First-principles data

Task: estimate the HSE06 + spin-orbit coupling result for conduction electrons in K1 La1 O2 (R-3m).
Answer: thermoelectric power at 300 K and a carrier density of 1e+18 cm⁻³ -562 μV/K, thermoelectric power at 300 K and a carrier density of 1e+19 cm⁻³ -365 μV/K, thermoelectric power at 300 K and a carrier density of 1e+20 cm⁻³ -178 μV/K and thermoelectric power at 300 K and a carrier density of 1e+21 cm⁻³ -52 μV/K

Q: What does r²SCAN give for NaAl(CO3)(OH)2 (sodium aluminum carbonate hydroxide) (Imma)?
A: The minimum hydrogen–oxygen bond distance d_min is 0.98 angstrom, the minimum carbon–oxygen bond distance d_min is 1.26 angstrom, the minimum aluminum–oxygen bond distance d_min is 1.88 angstrom and the minimum sodium–oxygen bond distance d_min is 2.38 angstrom.

Q: What does HSE06 + spin-orbit coupling give for conduction electrons in SrTeO4 (strontium tellurate) (Pbcn)?
A: The thermoelectric power at 600 K and a carrier density of 1e+18 cm⁻³ is -507 μV/K, the thermoelectric power at 600 K and a carrier density of 1e+19 cm⁻³ is -311 μV/K and the thermoelectric power at 600 K and a carrier density of 1e+20 cm⁻³ is -135 μV/K.

Task: estimate the r²SCAN + spin-orbit coupling result for electrons in La2O2(CO3) (C2/c).
Answer: thermoelectric power at 900 K and a carrier density of 1e+18 cm⁻³ -731 μV/K, thermoelectric power at 900 K and a carrier density of 1e+19 cm⁻³ -533 μV/K, thermoelectric power at 900 K and a carrier density of 1e+20 cm⁻³ -335 μV/K and thermoelectric power at 900 K and a carrier density of 1e+21 cm⁻³ -141 μV/K

Task: estimate the r²SCAN result for Ir1 O4 Sr1 (Pbcm).
Answer: F_vib including zero-point energy at 50 K 63 meV atom⁻¹, F_vib including zero-point energy at 100 K 61 meV atom⁻¹, F_vib including zero-point energy at 200 K 51 meV atom⁻¹, F_vib including zero-point energy at 298 K 33 meV atom⁻¹, F_vib including zero-point energy at 600 K -59 meV atom⁻¹ and F_vib including zero-point energy at 1000 K -236 meV atom⁻¹

Task: estimate the r²SCAN + spin-orbit coupling result for holes in Rb2P3 (Fmmm) (remark: The undoped crystal's own electrons and holes change the coefficient by 10 μV/K or more up to 10¹⁸ per cm³ at 900 K, and the second set's often at heavier doping and lower temperature too. Those values hang on the gap, and on giving electrons and holes the same relaxation time. r2SCAN usually makes a gap too narrow. HSE06 gives these bands a gap of 1.35 eV).
Answer: thermoelectric power at 300 K and a carrier density of 1e+18 cm⁻³ 478 μV/K, thermoelectric power at 300 K and a carrier density of 1e+19 cm⁻³ 283 μV/K, thermoelectric power at 300 K and a carrier density of 1e+20 cm⁻³ 115 μV/K and thermoelectric power at 300 K and a carrier density of 1e+21 cm⁻³ 33 μV/K

Q: What does r²SCAN + spin-orbit coupling give for mobile holes (h⁺) in Cu1 F6 Ta1 (R-3) (remark: The undoped crystal's own electrons and holes change the coefficient by 10 μV/K or more up to 10¹⁹ per cm³ at 900 K, and the second set's often at heavier doping and lower temperature too. Those values hang on the gap, and on giving electrons and holes the same relaxation time. r2SCAN usually makes a gap too narrow. HSE06 gives these bands a gap of 2.69 eV; The holes are so heavy that they may hop rather than move in bands, which the calculation assumes)?
A: The highest power factor normalised by the relaxation time at 300 K is 27 ×10¹⁰ W/(m K² s), the highest power factor normalised by the relaxation time at 600 K is 22 ×10¹⁰ W/(m K² s) and the highest power factor normalised by the relaxation time at 900 K is 18 ×10¹⁰ W/(m K² s).

Q: What does r²SCAN give for shandite Co3InSnS2?
A: The Fröhlich binding energy for holes is 8 meV and the Fröhlich binding energy for electrons is 13 meV.